Calculated properties

| formula | space group | functional | result |
|---|---|---|---|
| Eu/Cd2SeTe(001) interface | - | DFT (r2SCAN) | interfacial energy γ -5.31 J m-2 |
| Zr3Co | #63 | DFT (r2SCAN) | B_0 99 GPa |